We ran LDA on a (010) slab of brookite TiO2 in Pbca, no. 61 (13.8 Å film) (remark: doubtful: it includes the strain energy of another functional's geometry) and found that its γ_surf is 1.26 J m-2. Experiment gives TiO2 (brookite, Pbca) a mean surface energy of 1 J/m² (calorimetry).
We ran rev-vdW-DF2 on a (001) slab of MnP-type PdGe (9.5 Å film) (remark: doubtful: it includes the strain energy of another functional's geometry) and found that its γ_surf is 1.41 J m-2.
When a (10-10) slab of ZrTaC2 in R-3m, no. 166 (5.6 Å film) is calculated with PBEsol, the γ_surf is 3.84 J m-2.
When a (010) slab of CuIn2 in C2/m, no. 12 (8.9 Å film) is calculated with LDA (remark: doubtful: it includes the strain energy of another functional's geometry), the γ_surf is 0.61 J m-2.
We ran PBEsol on a (0001) slab of FeCo2 in P-3m1, no. 164 (6.2 Å film) (remark: doubtful: it includes the strain energy of another functional's geometry) and found that its γ_surf is 2.82 J m-2.
When a (100) slab of ordered Mg0.5Zn0.5F2 in P-421m, no. 113 (7.1 Å film) is calculated with LDA (remark: doubtful: it includes the strain energy of another functional's geometry), the γ_surf is 0.86 J m-2.
We ran r2SCAN on a (100) slab of KNa2AsO4 in I-42m, no. 121 (8.6 Å film) and found that its γ_surf is 0.63 J m-2.
When a (001) slab of Sc2GaN3 in I4/mmm, no. 139 (13.2 Å film) is calculated with PBEsol, the γ_surf is 1.08 J m-2.
We ran LDA on a (010) slab of TiMo2 in Fmmm, no. 69 (11.4 Å film) (remark: doubtful: it includes the strain energy of another functional's geometry) and found that its γ_surf is 2.84 J m-2.
When a (001) slab of TiMoSi4 in P2/c, no. 13 (11.8 Å film) is calculated with r2SCAN (remark: doubtful: it includes the strain energy of another functional's geometry), the γ_surf is 1.84 J m-2.
We ran PBEsol on a (10-10) slab of CoPd in R-3m, no. 166 (6.1 Å film) and found that its γ_surf is 2.02 J m-2.
We ran PBE on a (11-20) slab of YScInN3 in P3m1, no. 156 (6.7 Å film) and found that its γ_surf is 1.78 J m-2.